Q: What does r²SCAN give for a neutral selenium-site vacancy (next to 3 Cu and 1 Ti) in Cu6 Ge1 Se8 Ti1 (I$\bar{4}$m2) (32-atom host supercell, chemical potentials taken from the elemental phases) (remark: doubtful: it includes the strain energy of another functional's geometry)?
A: The defect formation energy is 2.50 eV.

Q: What does HSE06 give for a neutral platinum-site vacancy (site 4 of 5) in Hf1 Mg1 Pt14 (P4/mmm) (32-atom host supercell, chemical potentials taken from the elemental phases) (remark: doubtful: it includes the strain energy of another functional's geometry)?
A: The defect formation energy is 1.40 eV.

Task: estimate the PBEsol result for a neutral gallium antisite on the arsenic site (site 3 of 3) in Al2 As3 Ga4 Sb3 (P3m1) (36-atom host supercell, chemical potentials taken from the elemental phases) (remark: doubtful).
Answer: defect formation energy 2.13 eV

Task: estimate the r²SCAN result for a neutral Ca vacancy in Ca2RhNiGe2 (P-4m2) (24-atom cell, from the pure elements).
Answer: defect formation energy 2.23 eV

Task: estimate the r²SCAN result for a neutral P vacancy (site 2 of 2) in Zr4P3S (R-3m) (32-atom cell, from the pure elements).
Answer: defect formation energy 3.42 eV

Q: What does rVV10 give for a neutral sulfur interstitial in Pt3 S3 Se1 Te2 (P3m1) (36-atom host supercell, chemical potentials taken from the elemental phases)?
A: The defect formation energy is 1.27 eV.

Q: What does PBEsol give for a neutral lead-site vacancy in Pb2 Se1 Te1 (I4$_{1}$/amd) (32-atom host supercell, chemical potentials taken from the elemental phases) (remark: doubtful)?
A: The defect formation energy is 1.97 eV.

Task: estimate the HSE06 result for a neutral bismuth interstitial in Ag1 Bi1 O8 W2 (C2/m) (24-atom host supercell, chemical potentials taken from the elemental phases) (remark: doubtful: it includes the strain energy of another functional's geometry).
Answer: defect formation energy 4.37 eV

Q: What does r²SCAN give for a neutral copper antisite on the gold site (site 1 of 2) in Au3 Ba2 Cu1 (Fmmm) (36-atom host supercell, chemical potentials taken from the elemental phases)?
A: The defect formation energy is 1.24 eV.

Task: estimate the r²SCAN result for a neutral copper-site vacancy in Cu2 Pd1 Pt8 (P$\bar{1}$) (33-atom host supercell, chemical potentials taken from the elemental phases).
Answer: defect formation energy 1.28 eV

Q: What does PET-MAD-S 1.6 (machine-learned potential) give for a neutral tin-site vacancy (6-fold site) in Cu1 Sn1 Zr1 (P31m) (27-atom host supercell, chemical potentials taken from the elemental phases)?
A: The defect formation energy is 2.05 eV.

Q: What does PBEsol give for a neutral Hf-on-Pt antisite in Hf2PtAl2 (P4/mbm) (40-atom cell, from the pure elements)?
A: The defect formation energy is 4.19 eV.